Simulation summary

When a shorted metal-ferroelectric-metal structure of Pca2_1 Hf₀.₅Zr₀.₅O₂(001) with Cu(110) as top and bottom electrodes (8 cation planes thick, ordered alloy, fcc Cu strained to fit the film, abrupt single-domain model, polarization counted from cubic fluorite, at the interface that the polarization points away from) is calculated with r²SCAN+rVV10 (remark: not checked against measurements), the density of atomic contacts across the interface between film-side O and electrode-side Cu is 13.3 per nm², the length of the shortest contact between oxygen in the film and copper in the electrode is 1.96 Å, the average O(film)–Cu(electrode) bond length is 2.03 Å, the density of atomic contacts across the interface between film-side Hf and electrode-side Cu is 9.5 per nm², the length of the shortest contact between hafnium in the film and copper in the electrode is 2.77 Å and the average Hf(film)–Cu(electrode) bond length is 3.25 Å. When a shorted metal-ferroelectric-metal structure of Pca2_1 ZrO₂(001) with Cu(111) as top and bottom electrodes (8 cation planes thick, fcc Cu strained to fit the film, abrupt single-domain model, polarization counted from cubic fluorite, at the interface that the polarization points away from) is calculated with r²SCAN+rVV10 (remark: not checked against measurements), the density of atomic contacts across the interface between film-side O and electrode-side Cu is 15.0 per nm², the length of the shortest contact between oxygen in the film and copper in the electrode is 1.94 Å, the average O(film)–Cu(electrode) bond length is 2.04 Å, the density of atomic contacts across the interface between film-side Zr and electrode-side Cu is 27.5 per nm², the length of the shortest contact between zirconium in the film and copper in the electrode is 2.95 Å and the average Zr(film)–Cu(electrode) bond length is 3.37 Å.